the reaction Al(CH3)(Cp)* → Al(CH3)* + (Cp)* on Al/Co-terminated CoAl(110) was studied in rev-vdW-DF2 (remark: this method missed its lab check), where its barrier height from the adsorbed reactant to the transition state equals 0.54 eV.
the reaction AlCpI2* → AlI2* + (Cp)* on Al-terminated Al3Ti(110) was studied in RPBE//rev-vdW-DF2, where its barrier height from the adsorbed reactant to the transition state equals 0.45 eV and its transition-state energy relative to the gas-phase reactant equals -0.55 eV.
Within optB88-vdW//rev-vdW-DF2, the decomposition of surface-bound CH3C(CH)CHC(CH3)CH2O to surface-bound CH3C(C)CHC(CH3)CH2O and hydrogen adatom on Ru(10-11) (remark: the same calculation in rev-vdW-DF2 missed its lab check) is found to have a barrier height from the adsorbed reactant to the transition state of 0.41 eV.
Within optB88-vdW//rev-vdW-DF2, the decomposition of surface-bound H2O to surface-bound OH and H on Rh(111) with 7.9 coadsorbed O atoms per nm² (in-plane cell area 1.01 nm²) (remark: the same calculation in rev-vdW-DF2 missed its lab check on clean surfaces' barriers; the layer rearranges into a higher form than its reference, and a lower one may exist; the barrier may be too high, as the path starts above the reactants' lowest state; the search may have missed a lower arrangement of the layer) is found to have a barrier height from the adsorbed reactant to the transition state of 2.11 eV and a reverse barrier height, Eb,rev, from products at infinite separation on the surface of 1.04 eV.
the decomposition of surface-bound SiCl2 to surface-bound SiCl and chlorine adatom on Ni(111) was studied in RPBE//rev-vdW-DF2, where its barrier height from the adsorbed reactant to the transition state equals 0.22 eV and its transition-state energy relative to the gas-phase reactant equals -1.78 eV.
splitting of chemisorbed SiI2N(CH3)2 into adsorbed SiIN(CH3)2 and an iodine adatom on Si-terminated WSi2(112) with the tetragonal structure was studied in optB88-vdW//rev-vdW-DF2 (remark: the same calculation in rev-vdW-DF2 missed its lab check), where its barrier height from the adsorbed reactant to the transition state equals 0.05 eV.
Within rev-vdW-DF2, the surface reaction cyclo[CH(SiI2)CHCHCHCH](ads) → Cp(ads) + SiI2(ads) on Si-terminated PtSi(011) in the b < a < c setting (remark: this method missed its lab check) is found to have a barrier height from the adsorbed reactant to the transition state of 1.10 eV.
bond scission in SiH3N(C(CH3)(NCH(CH3)2))(CH(CH3)2)* giving iPr-amd* + SiH3* on CoSi(100) with mixed Co/Si termination (iPr-amd: N,N'-diisopropylacetamidinate) was studied in r2SCAN+rVV10//rev-vdW-DF2 (remark: the same calculation in rev-vdW-DF2 missed its lab check; a lower path, on which other bonds change too, may exist; it probably has a faster way to split; the slab's lower magnetic state isn't used), where its barrier height from the adsorbed reactant to the transition state equals 1.77 eV and its transition-state energy relative to the gas-phase reactant equals -1.09 eV.
Within r2SCAN+rVV10//rev-vdW-DF2, the reaction Mo(NH3)* → Mo* + NH3* on Mo/N-terminated β-Mo2N(001) (remark: the same calculation in rev-vdW-DF2 missed its lab check) is found to have a barrier height from the adsorbed reactant to the transition state of 0.75 eV.
Within r2SCAN+rVV10//rev-vdW-DF2, Mo(CO)2(NO)* dissociation into Mo(CO)(NO)* and CO* on Mo(110) (remark: the same calculation in rev-vdW-DF2 missed its lab check; the barrier may be far too high, as the path may not begin at the reactant's lowest pose) is found to have a barrier height from the adsorbed reactant to the transition state of 0.53 eV.
the reaction HfNI* → HfN* + I* on Hf/N-terminated HfN(100) was studied in RPBE//rev-vdW-DF2 (remark: the program warned about an electronic state; the saddle has no imaginary mode on a rigid slab; the saddle is mainly another motion than the bond's breaking), where its barrier height from the adsorbed reactant to the transition state equals 0.47 eV.
Within RPBE//rev-vdW-DF2, the decomposition of surface-bound C2H6 to surface-bound C2H5 and hydrogen adatom on Pt(111) (remark: the reactant is unbound in this method, so this means little) is found to have a barrier height from the adsorbed reactant to the transition state of 0.89 eV.